DFT results

A Zn atom (bonded to 4 O; 3.68 Å from the defect) (the lower in shift of 2 such) at interstitial H (charge +1; as a hydroxyl; nearest metals Zn at 2.4 Å, Zn at 2.5 Å, Zn at 2.5 Å, Zn at 2.7 Å and In at 3.2 Å) in amorphous 1:1:4 indium-gallium-zinc oxide was studied in r2SCAN meta-GGA (remark: not checked against measurements; a learned potential made the glass; without the cell's charged background, about 0.2 eV higher per unit of positive charge; with the core hole its sign may differ), where its initial-state Zn 1s binding-energy shift (relative to its element's mean in the defect-free film) equals 0.24 eV and its initial-state Zn 1s binding-energy shift (relative to the same atom without the defect) equals 0.03 eV.

A Zn atom (bonded to 5 O; to 4 O without the defect; 3.34 Å from the defect) at interstitial H (charge -1; as H on metal; nearest metals Ga at 1.6 Å, Zn at 2.6 Å, Ga at 2.8 Å, Zn at 2.9 Å and In at 3.0 Å) in amorphous 1:2:1 indium-gallium-zinc oxide was studied in r2SCAN meta-GGA (remark: not checked against measurements; a learned potential made the glass; usually not the lowest form at this charge; includes a lasting rearrangement of the glass; without the cell's charged background, about 0.2 eV higher per unit of positive charge; with the core hole its sign may differ), where its initial-state Zn 1s binding-energy shift (relative to its element's mean in the defect-free film) equals 0.39 eV and its initial-state Zn 1s binding-energy shift (relative to the same atom without the defect) equals -0.21 eV.

Within r2SCAN meta-GGA, a Zn atom (bonded to 4 O; 3.35 Å from the defect) at interstitial H (charge -1; as a hydroxyl; nearest metals Zn at 2.2 Å, Zn at 2.4 Å, Zn at 2.5 Å, Zn at 2.5 Å and Zn at 2.6 Å) in amorphous In-Zn oxide (In:Zn = 1:3) (remark: not checked against measurements; a learned potential made the glass; it may ionize in a larger cell; metals trap two of the electrons, and in HSE06 such forms are almost never as stable as charge +1; without the cell's charged background, about 0.2 eV higher per unit of positive charge; with the core hole its sign may differ) is found to have an initial-state Zn 1s binding-energy shift (relative to its element's mean in the defect-free film) of 0.03 eV and an initial-state Zn 1s binding-energy shift (relative to the same atom without the defect) of 0.05 eV.

A Zn atom (bonded to 4 O; 3.12 Å from the defect) at interstitial H (charge +1; as a hydroxyl; nearest metals Ga at 2.4 Å, Zn at 2.5 Å, In at 2.6 Å, In at 3.1 Å and Zn at 3.1 Å) in non-crystalline InGaZnO4 formed by cooling at 3 kelvin per picosecond was studied in r2SCAN meta-GGA (remark: not checked against measurements; a learned potential made the glass; without the cell's charged background, about 0.2 eV higher per unit of positive charge; with the core hole its sign may differ), where its initial-state Zn 1s binding-energy shift (relative to its element's mean in the defect-free film) equals 0.14 eV and its initial-state Zn 1s binding-energy shift (relative to the same atom without the defect) equals 0.06 eV.

A Zn atom (bonded to 4 O; 3.62 Å from the defect) at an O vacancy holding one H (charge +1; as H on metal; the missing O was bonded to 3 In and 1 Zn; nearest metals In at 2.1 Å, In at 2.2 Å, Zn at 2.6 Å, In at 2.7 Å and Zn at 2.9 Å) in amorphous 3:1:1 indium-gallium-zinc oxide was studied in r2SCAN meta-GGA (remark: not checked against measurements; a learned potential made the glass; without the cell's charged background, about 0.2 eV higher per unit of positive charge; with the core hole its sign may differ), where its initial-state Zn 1s binding-energy shift (relative to its element's mean in the defect-free film) equals -0.05 eV and its initial-state Zn 1s binding-energy shift (relative to the same atom without the defect) equals -0.06 eV.

A Zn atom (bonded to 4 O; to 5 O without the defect; 2.35 Å from the defect) at an O vacancy holding two H (charge +2; as one H on metal and a hydroxyl; the missing O was bonded to 2 In and 2 Zn; nearest metals Zn at 1.9 Å, In at 2.4 Å, Zn at 2.7 Å, In at 2.7 Å and Zn at 3.1 Å) in In-Zn-O in the amorphous phase (In:Zn at. ratio 1:2) was studied in r2SCAN meta-GGA (remark: not checked against measurements; a learned potential made the glass; without the cell's charged background, about 0.2 eV higher per unit of positive charge; with the core hole its sign may differ), where its initial-state Zn 1s binding-energy shift (relative to its element's mean in the defect-free film) equals 0.28 eV and its initial-state Zn 1s binding-energy shift (relative to the same atom without the defect) equals 0.53 eV.

A Zn atom (bonded to 4 O; 3.54 Å from the defect) at an O vacancy (charge +2; the missing O was bonded to 1 In and 3 Zn; nearest metals Zn at 2.2 Å, Zn at 2.2 Å, Zn at 2.3 Å, In at 2.4 Å and Zn at 3.0 Å) in amorphous 1:3:6 indium-gallium-zinc oxide was studied in r2SCAN meta-GGA (remark: not checked against measurements; a learned potential made the glass; includes a lasting rearrangement of the glass; without the cell's charged background, about 0.2 eV higher per unit of positive charge; with the core hole its sign may differ), where its initial-state Zn 1s binding-energy shift (relative to its element's mean in the defect-free film) equals -0.42 eV and its initial-state Zn 1s binding-energy shift (relative to the same atom without the defect) equals 0.04 eV.

A Zn atom (bonded to 4 O; 2.91 Å from the defect) at interstitial H (charge -1; as a hydroxyl; nearest metals Ga at 2.3 Å, Ga at 2.4 Å, In at 2.8 Å, In at 2.8 Å and Zn at 2.9 Å) in amorphous 1:1:2 indium-gallium-zinc oxide was studied in r2SCAN meta-GGA (remark: not checked against measurements; a learned potential made the glass; it may ionize in a larger cell; metals trap two of the electrons, and in HSE06 such forms are almost never as stable as charge +1; includes a lasting rearrangement of the glass; without the cell's charged background, about 0.2 eV higher per unit of positive charge; with the core hole its sign may differ), where its initial-state Zn 1s binding-energy shift (relative to its element's mean in the defect-free film) equals 0.08 eV and its initial-state Zn 1s binding-energy shift (relative to the same atom without the defect) equals -0.31 eV.